DFT results

Crystal  System  Theory  Remark  Energy of interstitial or interstitialcy Zr above the most favourable Zr configuration there [eV]
Zr diffusion along the coincidence interface between Cu (111) and the Al-terminated (0001) face of α-Al$_{2}$O$_{3}$  13:4 coincidence cell, rotation angle 13.9°, Al$_{2}$O$_{3}$ strained by -4.2% and -4.2%  r²SCAN  this method missed its lab check; an idealized interface; metastable, as the host can rebuild around the defect; the cell's two interfaces act on each other across the thin layer  1.34